First-principles data

With PBEsol, we obtain for trigonal Ga2SbAs [P3m1] (P3m1 order with 38% unlike pairs) a ΔE_f of -0.17 eV/atom. Calculations on Mo2RuCo [P3m1] with r2SCAN yield a ΔE_f of 0.26 eV/atom. With PET-OMat-S (machine-learned potential), we obtain for BeCdHgSe3 [P3m1] a ΔE_f of -0.42 eV/atom. Calculations on SnGe3Si8 [P3m1] with LDA (remark: doubtful: it includes the strain energy of another functional's geometry) yield a ΔE_f of 0.08 eV/atom. Calculations on Y2GaAl3N6 [Cm] with MACE-MPA-0 (machine-learned potential) yield a ΔE_f of -1.19 eV/atom. With PBEsol, we obtain for monoclinic AuCu5Sn4Bi2 [Cm] a ΔE_f of -0.03 eV/atom. Calculations on K2PdBr3Cl [Amm2] with LDA (remark: doubtful: it includes the strain energy of another functional's geometry) yield a ΔE_f of -1.44 eV/atom. With PET-OMat-S (machine-learned potential), we obtain for cubic HfZrNiAl [F-43m] a ΔE_f of 0.02 eV/atom. With PBEsol, we obtain for In2GaAlSb4 [R3m] a ΔE_f of -0.07 eV/atom. Calculations on rhombohedral RhCo [R-3m] with PBE yield a ΔE_f of 0.07 eV/atom. With PBEsol, we obtain for monoclinic HfTiSi3Ge [Cm] a ΔE_f of -0.61 eV/atom. With PET-OMat-S (machine-learned potential), we obtain for rhombohedral NiRu [R-3m] a ΔE_f of 0.14 eV/atom. Calculations on LaYN2 [P4/mmm] with PET-OMat-S (machine-learned potential) yield a ΔE_f of -1.50 eV/atom. With PET-OMAD-S+D3(BJ) (machine-learned potential), we obtain for monoclinic LiAsI4 [C2/m] a ΔE_f of -0.88 eV/atom. Calculations on monoclinic Hf2TiN3 [C2/m] (C2/m order) with PBE yield a ΔE_f of -1.74 eV/atom. Calculations on tetragonal HgZn4Te5 [I-4m2] with SevenNet-l3i5 (machine-learned potential) yield a ΔE_f of -0.42 eV/atom. With LDA, we obtain for In3As2Sb [I-4m2] a ΔE_f of -0.16 eV/atom. With MACE-MPA-0 (machine-learned potential), we obtain for orthorhombic Ag5CuGe2 [Pmm2] a ΔE_f of 0.11 eV/atom. With r2SCAN, we obtain for trigonal K2PtSi2 [P-3m1] a ΔE_f of -0.07 eV/atom. Calculations on monoclinic HfNb7N8 [P2/m] with PBEsol yield a ΔE_f of -1.31 eV/atom. With r²SCAN+rVV10+SOC, we obtain for rhombohedral Cd2SeTe [R3m] a ΔE_f of -0.59 eV/atom. With PBE, we obtain for Pt3Ag [Cmmm] (remark: doubtful: it includes the strain energy of another functional's geometry) a ΔE_f of 0.01 eV/atom. With LDA, we obtain for hexagonal MnAuP [P-62m] (remark: doubtful: it includes the strain energy of another functional's geometry) a ΔE_f of 0.27 eV/atom. With PBE+D3(BJ), we obtain for In2Ga2AsBi3 [R3m] a ΔE_f of 0.04 eV/atom.